- Ba$_{2}$Pd(AsO$_{4}$)$_{2}$ (001) surface [C2/m], top layer O, then O and Ba: r2SCAN surface energy γ 0.33 J m⁻²
- tetragonal BaTiO3 [P4mm], interstitial Na: DD-RSH-CAM (remark: By its imaginary polar vibration the perfect crystal would distort at 0 K, and these numbers are for the undistorted form) charge-state transition level (0/+) referenced to the VBM 4.34 eV, charge-state transition level (0/+) under the CBM 0.00 eV
- Cd4TeSe3 [Pmm2], F on Se's site, site 1d at 0.5 0.5 0.28: r2SCAN+rVV10 with HSE06 band edges charge-state transition level (0/+) referenced to the VBM 1.27 eV, charge-state transition level (0/+) under the CBM 0.01 eV
- Rh2O3(II)-type Ga$_{2}$O$_{3}$, O-site C (CO), crystallographic site 8d, x/a = 0.15, y/b = 0.39, z/c = 0.4: DD-RSH-CAM (remark: further charges may be stable) charge-state transition level (−/4+) referenced to the VBM 3.89 eV, charge-state transition level (−/4+) under the CBM 1.56 eV, charge-state transition level (2−/−) referenced to the VBM 4.62 eV, charge-state transition level (2−/−) under the CBM 0.83 eV
- Fe6AlSi [P4/mmm], neutral Al vacancy, Al-rich: r2SCAN E$_{f}$ (unrelaxed) 2.93 eV, change in net magnetic moment 0.7 μ_B
- chalcopyrite CdGeAs2 [I-42d], (001) surface, ending in half a plane of As over CdGe: r2SCAN+rVV10 surface energy γ 0.82 J m⁻²
- RbSm(CO$_{3}$)$_{2}$ (001) surface [C2/c], top layer O, then O and O, from the bulk band edges: HSE06 (remark: 4f levels left out) E$_{vac}$ − E$_{VBM}$ 7.57 eV
- ordered ferroelectric Hf$_{0.5}$Zr$_{0.5}$O$_{2}$, Zn hopping between interstitial positions, neutral charge state: RPA+ on r2SCAN's orbitals (remark: this method missed its lab check) [1 0 0] migration barrier 1.67 eV
- GaN, F at an interstitial site adjacent to N-site O (F$_\text{i}$–O$_\text{N}$): r2SCAN (remark: F_i can rearrange into a lower defect) pair binding energy (isolated defects minus complex) for (O$_\text{N}$-F$_\text{i}$)$^{0}$ from O$_\text{N}^{+}$ + F$_\text{i}^{-}$ 0.95 eV
- CsMnAs [P4/nmm]: r2SCAN+rVV10 atomic volume 28.2 Å3/atom
- Sr$_{2}$CaBN$_{3}$ [P4/mmm], Ca-site Nd (NdCa): r2SCAN with HSE06 band edges (remark: 4f levels left out) charge-state transition level (0/+) referenced to the VBM 1.70 eV, charge-state transition level (0/+) under the CBM 0.00 eV
- SrGa2Te4 [Cccm], (010) surface, ending in half a plane of Sr over Te, from the bulk band edges: r2SCAN+rVV10 E$_{vac}$ − E$_{VBM}$ 4.09 eV
- Sr2ZnPdO5 [Cmc21], Li on Zn's site: HSE06 (remark: further charges may be stable) charge-state transition level (−/+) referenced to the VBM 0.76 eV, charge-state transition level (−/+) under the CBM 1.15 eV
- Mg$_{6}$CdZnO$_{8}$ [P4/mmm], Cd vacancy (VCd), at the chemical potential limit most favorable to the defect: r2SCAN with HSE06 band edges (remark: further charges may be stable) defect formation energy at the valence band maximum (q = -1) 1.86 eV, defect formation energy at the valence band maximum (q = -2) 2.22 eV
- Bi$_{4}$Ti$_{3}$O$_{12}$ [Pc], Ti-site Al (AlTi), 2a site (0.58, 0.25, 0.36), most favorable growth conditions for the defect: r2SCAN with HSE06 band edges (remark: further charges may be stable) defect formation energy at the valence band maximum (q = +3) -0.38 eV, defect formation energy at the valence band maximum (q = +2) 0.31 eV, defect formation energy at the valence band maximum (q = +1) 0.96 eV, defect formation energy at the valence band maximum (q = -1) 1.98 eV
- InSiSe3 [C2/m], Se vacancy, site 4i at 0.31 0 0.39: r2SCAN+rVV10 with HSE06 band edges (remark: further charges may be stable; From another starting structure this defect rearranged the whole cell, so a lower form exists, its energies are upper limits, and its levels may be wrong) charge-state transition level (+/2+) referenced to the VBM 0.01 eV, charge-state transition level (+/2+) under the CBM 1.24 eV, charge-state transition level (0/+) referenced to the VBM 0.21 eV, charge-state transition level (0/+) under the CBM 1.04 eV
- La$_{4}$Si$_{2}$O$_{7}$Se$_{3}$ [I4$_{1}$/amd], neutral O vacancy (VO), 32i, frac. coords. 0.12 0.11 0.04, μ_O at the O-rich limit: r2SCAN energy of formation 5.94 eV
- GaTi$_{3}$N$_{2}$ (10$\bar{1}$1) surface [P6$_{3}$/mmc], top layer Ga (out of GaN), then Ti, Ti, N (out of GaN), Ti, N, GaN and Ti and, on the other side, top layer Ti, then N, Ga (out of GaN), Ti, Ti, Ti, N (out of GaN) and N: r2SCAN mean surface energy γ 1.89 J m⁻², average isotropic surface stress (positive = tensile) 2.5 N/m
- thortveitite-type In$_{2}$Ge$_{2}$O$_{7}$ [C2/m], neutral In vacancy (VIn), at the In-rich extreme: r2SCAN E$_{f}$ (unrelaxed) 11.42 eV, change in net magnetic moment 1 μ_B
- bulk 2H-WSe$_{2}$, S hopping between interstitial positions, neutral charge state: r2SCAN energy barrier for migration within the (0 0 1) plane 0.76 eV, three-dimensional diffusion barrier (upper limit) 2.99 eV
- SrP$_{2}$O$_{6}$ (001) surface [P2$_{1}$/c], top layer Sr, then O: r2SCAN outward displacement of the outermost Sr atoms relative to the slab centre -0.49 Å
- BaBi$_{2}$O$_{4}$ [C2/m], Bi interstitial (Bi$_\text{i}$), at the chemical potential limit most favorable to the defect: r2SCAN+rVV10 with HSE06 band edges (remark: further charges may be stable) formation energy with the Fermi level at midgap 2.33 eV
- anatase TiO2 [I41/amd], Mg on Ti's site next to Mg on Ti's site: HSE06 (remark: the host may rearrange around Mg_Ti–Mg_Ti(0); shallow levels aren't counted) max. stable charge state 0 e
- Co$_{3}$ZnGa$_{2}$ (100) surface [P4/mmm], top layer half a plane of ZnGa$_{2}$, then 3 Co: r2SCAN electron work function 4.29 eV
- ZnSe, Ge hopping between interstitial positions, neutral charge state: r2SCAN barrier to long-range migration in three dimensions 0.57 eV
- GeS$_{2}$ [P4$_{2}$/nmc], S-site Cl (ClS): r2SCAN+rVV10 with HSE06 band edges zero-phonon line (ZPL) for hole capture at q = 0 1.33 eV, relaxation energy E$_{rel}$ (hole capture, initial charge 0) 0.83 eV, average phonon energy ⟨ħω⟩ for hole trapping at a defect of charge 0 24 meV, Huang–Rhys factor S (lower bound, hole capture, q = 0) 33.9, classical hole capture barrier (q = 0) 0.08 eV, PL band maximum ħω_max for radiative capture of a VBM hole in charge state 0 0.51 eV
- monoclinic HfO2 [P21/c], Lu on Hf's site next to S on O's site: HSE06 (remark: a level of Lu_Hf–S_O may be missing) metastable charge-state transition level (0/+) referenced to the VBM 2.73 eV, metastable charge-state transition level (0/+) under the CBM 2.95 eV, metastable charge-state transition level (−/0) referenced to the VBM 1.89 eV, metastable charge-state transition level (−/0) under the CBM 3.80 eV
- Ag$_{2}$HgSiS$_{4}$ [Pmn2$_{1}$], S on the Si site (SSi): r2SCAN with HSE06 band edges zero-phonon energy for electron capture at a centre of charge +1 1.00 eV, lattice reorganization energy λ (e⁻ capture, initial q = +1) 0.28 eV, ⟨ħω⟩ (e⁻ capture, initial q = +1) 29 meV, classical NMP barrier (e⁻ capture, initial charge state +1) 0.45 eV, free-to-bound emission peak (radiative electron capture, initial q = +1) 0.72 eV, emission bandwidth at 300 K for electron capture by a center of charge +1 0.30 eV
- Ti$_{2}$TaS$_{6}$ [P$\bar{3}$1m]: r2SCAN+rVV10 exfoliation energy per unit area 22.2 meV/Å², exfoliation energy E$_{exf}$ 74 meV per atom, Fermi-level DOS of the isolated layer 0.42 per eV per atom, monolayer work function 5.53 eV, layer thickness between outermost atomic planes 2.90 Å
- AlAs, Mo hopping between interstitial positions, neutral charge state: r2SCAN (remark: At the highest saddle the closed shell isn't the lowest electronic state; If the spin changes on the way, to 4 unpaired electrons, the barrier in r2SCAN could be as low as 2.25 eV; If the spin changes on the way, to 4 unpaired electrons, the barrier in HSE06 could be as low as 2.22 eV; If the spin changes on the way, to 2 unpaired electrons, the barrier in r2SCAN in the smaller cell could be as low as 2.72 eV) barrier to long-range migration in three dimensions 3.23 eV
- SrAgP [P63/mmc], C on P's site, in the growth that favours it most: r2SCAN with HSE06 band edges defect formation energy at the valence band maximum (q = 0) 3.32 eV, defect formation energy at the valence band maximum (q = -1) 3.33 eV
- TlCu2S2 [I4/mmm], (001) surface, ending in half a plane of Tl over S: r2SCAN surface energy γ 0.22 J m⁻²